DFT results

HSE06 hybrid DFT run on tetragonal Sc₃ZrCu₂ (space group P4/mmm), -2.4% (001) biaxial strain finished: average DOS within approximately ±0.2 eV of the Fermi level = 0.763 states/eV per atom, strain energy = 10.75 meV atom⁻¹, average in-plane normal stress (+ tensile, − compressive) = -3.601 GPa
TASK run on trigonal GaAl₂As₃ (space group P3m1), -1% (101̄0) biaxial strain finished: computed smallest valence-to-conduction band gap at the same k-point = 2.217 eV
r2SCAN meta-GGA run on Sc3Au2Pt (space group P4/mmm) finished: average DOS within approximately ±0.2 eV of the Fermi level = 0.600 states/eV per atom, free-carrier plasma energy averaged over all directions = 5.522 eV, Drude ħω_p (ab-plane component) = 6.078 eV, c-axis Drude plasma frequency = 4.194 eV, orientation-averaged ρλ product = 10.48 10⁻¹⁶ Ω m², in-plane ρ_0 × λ (⊥ c) = 8.936 10⁻¹⁶ Ω m²
HSE06 hybrid DFT run on orthorhombic ordered In₀.₂₅Ga₀.₇₅Sb (space group Pmm2) finished: hole effective mass (harmonic mean over directions) = 0.069 m0